Simulation summary

compound; case; method; remark; lowest segregation energy relative to an interstitial site in bulk TiSi2 (negative = favored) [eV]
interstitial C at the (113) twin boundary in C54 TiSi2; one solute atom per 0.72 nm², with a the shortest axis and c the longest; GGA-PBEsol; not checked against measurements; -1.82